{"formula": "zinc-blende InAs", "case": "point defect Ca_{In}, dopant-favourable growth limit, (Δμ_Ca, Δμ_In) = (-2.58, -0.67) eV with respect to the elements", "xc": "r²SCAN+rVV10 with HSE06 band edges", "remark": "not checked against measurements", "defect formation energy of the 0 charge state for E_F at the valence band edge [eV]": 1.93, "defect formation energy of the -1 charge state for E_F at the valence band edge [eV]": 1.98, "formation energy for E_F in the middle of the band gap [eV]": 1.77}
{"formula": "adsorbate-free Rh (111) facet", "case": "Si atom (in C4H13NSi2; bonded to N and 3 C) of reacted SiMe3(NHSiMe3) (split into C4H13NSi2 (on Rh) and 2 × CH3 (on Rh)), coverage = 1.01/nm2", "xc": "r²SCAN+rVV10", "remark": "other products may be lower", "bond distance R(Si–N) [Å]": 1.78, "minimum bond distance r_min(Si–C) [Å]": 1.86, "max. Si-C bond distance [Å]": 1.87, "height along the surface normal, measured from the adsorbate-free slab's topmost heavy atom [Å]": 3.5}